chalcopyrite copper aluminium disulphide (I-42d), neutral vacancy on the aluminum sublattice ($\mathrm{V_{Al}}$), Al-rich / r2SCAN meta-GGA / unrelaxed defect formation energy 5.08 eV
orthorhombic Mg$_{4}$Te$_{3}$S (Pmn2$_{1}$), lithium replacing magnesium ($\mathrm{Li_{Mg}}$), site 4b at 0.23 0.68 0.0, in the growth that favours it most / r2SCAN+rVV10 with HSE06 band edges (remark: further charges may be stable) / formation energy (charge 0, Fermi level at VBM) 0.97 eV / formation energy (charge -1, Fermi level at VBM) 1.91 eV
cubic Ga$_{3}$Ni$_{20}$B$_{6}$ (Fm-3m), dilute Al solute / r2SCAN meta-GGA (remark: it replaces Ga; with a chemical potential of -1.01 eV for the replaced atom) / ΔH$_{sol}$ (elemental solute reference) -1.86 eV
RuSbS (P21/c), O on S's site / r2SCAN with HSE06 band edges (remark: further charges may be stable) / unpaired electron count at charge 0 0.00 / unpaired electron count at charge -1 1 / unpaired electron count at charge -2 0.00